Simulation summary

zircon-type ZrSiO₄, H interstitial defect adjacent to Al incorporated on the Si sublattice, charge -1, spin 1/2, about C1 symmetry, nucleus: Zr with 8 O at 2.17 to 2.34 Å and 1 H at 2.49 Å, with the most spin; r2SCAN on HSE06 geometries (remark: not checked against measurements; this charge is never the stable one); ⁹¹Zr quadrupole coupling constant CQ: -52.0 MHz
F-covered amorphous SiO₂ (4.1 F atoms/nm²), etch step (*O)2SiF2 + Cl2(g) → (*O)SiClF2 + *OCl (Cl2 breaking the Si-O back bond; once the site has reacted with 1 HF), initial first coordination shell of one Si: F at 1.56, 1.57 Å and O at 1.60, 1.60 Å, in-plane cell area 1.45 nm²; RPBE//r2SCAN+rVV10 (remark: not checked against measurements; one patch of a glass that a learned potential made; one site of one small amorphous model; the surface is metastable, as it has a lower form); adsorption energy before reaction (negative if bound): 0.25 eV; energy change from the separated reactants to the product: 2.13 eV; ΔE (separated reactants → product, best site): 1.42 eV
wurtzite aluminium nitride, N vacancy defect adjacent to Ge incorporated on the Al sublattice, charge -1, spin 1/2, about Cs symmetry, nucleus: Ge with 3 N at 1.98 to 2.01 Å, part of the defect, 2.86 Å from the atom with the most spin; DFT-HSE06 (remark: this charge is never the stable one; the isotropic part lacks core polarization); ⁷³Ge principal hyperfine coupling constant of smallest magnitude: 23.8 MHz; germanium-73 hyperfine tensor eigenvalue with the middle absolute value: 31.5 MHz; largest-magnitude principal value of the ⁷³Ge hyperfine tensor: 32.9 MHz
monoclinic HfO2 in P21/c, Sn on Hf's site next to Zr on Hf's site, charge -2; DFT-r2SCAN; net Bader charge of one oxygen atom located 0.7 Å from the centre of the defect: -1.29 e; Bader charge of one O atom 2.4 Å from the defect center (lower value of the 2 types at that distance): -1.36 e; Bader charge on a single O atom at 2.4 Å from the defect centre, the higher of 2 distinct values there: -1.30 e; net Bader charge of one oxygen atom located 2.5 Å from the centre of the defect: -1.30 e; Bader charge of one O atom 2.9 Å from the defect center (lower value of the 2 types at that distance): -1.36 e; Bader charge on a single O atom at 2.9 Å from the defect centre, the higher of 2 distinct values there: -1.30 e
single Bi adatom at an A step (with a square microfacet) of Rh(111); r2SCAN+rVV10 (remark: this method missed its lab check on metal adatoms; the slab's magnetism may be an artefact); E_ads(step foot) relative to the gas-phase atom (negative = exothermic): -5.300 eV
amorphous In-Zn-O with In:Zn = 1:1, O atom (neighbours Zn at 1.93 Å (which has 3 O), In at 2.19 Å (6 O), In at 2.20 Å (6 O), In at 2.32 Å (5 O); 2.56 Å from the defect) at an O vacancy (charge +2; the missing O was bonded to 2 In and 2 Zn; nearest metals Zn at 2.4 Å, In at 2.5 Å, Zn at 2.7 Å, In at 2.8 Å and Zn at 2.9 Å), convolved with a 1 eV broadening function, energies calibrated on the observed peak of ZnO; r2SCAN with a full core hole (remark: such values missed their lab check; a learned potential made the glass); O K-edge XANES peak energy (peak 5 of 6): 544.6 eV; O K-edge XANES peak energy (peak 6 of 6): 546.6 eV
β-gallia, O vacancy defect adjacent to Be incorporated on the Ga sublattice, charge 0, spin 1/2, on the Ga site with 4 O at a mean 1.84 Å and the O site with 3 Ga at a mean 1.91 Å, about Cs symmetry, nucleus: O with 3 Ga at 1.83 to 1.93 Å, 1.93 Å from the atom with the most spin, mean of 2 alike; DFT-HSE06 (remark: this charge is never the stable one); smallest-magnitude principal value of the ¹⁷O hyperfine tensor: -54.3 MHz; ¹⁷O HFC principal value Aii (second largest in magnitude): -54.3 MHz; ¹⁷O HFC principal value Aii (greatest in magnitude): -64.4 MHz; core-polarization contribution to the ¹⁷O isotropic hyperfine coupling constant: 1.52 MHz
4H-carborundum, antisite C on the Si sublattice adjacent to B incorporated on the Si sublattice, 4H polytype, charge 0, spin 1/2, on the quasi-cubic site of Si and the quasi-cubic site of Si, about C1 symmetry, nucleus: Si with 4 C at 1.86 to 1.92 Å, 1.92 Å from the atom with the most spin; PBEsol on HSE06 geometries; N↑ − N↓ in the atom's Voronoi cell: 0.015 electrons
HCl-induced splitting of Sc(OH)F(H₂O)-OSc(OH)₂(H₂O) (Sc₂O₃ model cluster) at its Sc–O bond under aqueous conditions, 3 more waters included explicitly, 1 mol dm⁻³ etchant with its components already associated, metal first takes up the new ligand; r2SCAN-D4/SMD//B3LYP-D4 (remark: this method missed its lab check; the change with temperature is unreliable; the metal has fewer neighbors than in many solids, so may react far more easily than its film; the metal may hold too few waters; ωB97M-V's barriers on metals are below measured ones; forms with a further bridge, which can be much lower, were left out); log10(k_Eyring/s⁻¹) per bond at 80 °C with 1 mol/L pre-associated etchant: 5.7
Co(0001) (clean surface), surface Co atom (bonded to 9 Co, and to 2 C of the adsorbate; 0.3 Å above the adsorbate-free surface's top heavy atom) beside intact adsorbed CoCp(CO)2, surface concentration Γ = 1.19 nm⁻²; r2SCAN ΔSCF on r2SCAN+rVV10 geometries (remark: its lab check passed, but had no case like this; about the mean of a spin-split line); Co 2p3/2 binding energy shift relative to the substrate peak: -0.11 eV; Co 2p3/2 CLS in the initial-state approximation, relative to the substrate peak: -0.17 eV; final-state contribution to the Co 2p3/2 core-level shift relative to the substrate peak: 0.06 eV
Co/Si-terminated CoSi₂(110) with adsorbed cyclo-C(CH₂CH₃)(SiI)CHCHCHCH; optB88-vdW//rev-vdW-DF2 (remark: the same calculation in rev-vdW-DF2 missed its lab check); formation energy relative to CH₄(g), SiH₄(g), HI(g) and H₂(g): 4.55 eV
interfacial Mn in the Mo(110)/N-TaN(0001) coincidence interface (N-terminated TaN, WC structure type), Γ = 1/1.05 atoms/nm², 15:14 interface supercell, twisted by 0.4°, TaN lattice strained 1.4% and -0.7%; RPBE (remark: the same calculation in r2SCAN missed its lab check; an idealized interface, with no sites tried inside the TaN; the fracture surfaces are metastable); change in ideal work of separation per segregant atom, Rice-Wang thermodynamic model, segregant on the TaN fracture surface (negative if embrittling): -1.24 eV